Simulation summary

We ran PBEsol on KV2O5 in Pmmn and found that its V/N is 14.3 Å³/atom.
When YMn3Nb3Ge6 in P6mm (+0.8% biaxial strain in the (0001) plane) is calculated with PBEsol, the V/N is 16.3 Å³/atom.
We ran PET-OMat-S (machine-learned potential) on Al<sub>2</sub>PSb in P-4m2, no. 115 (-2.4% [100] uniaxial strain) and found that its V/N is 24.9 Å³/atom.
When AuAlO2 in R-3m (at 3 GPa) is calculated with SevenNet-l3i5 (machine-learned potential), the V/N is 11.0 Å³/atom.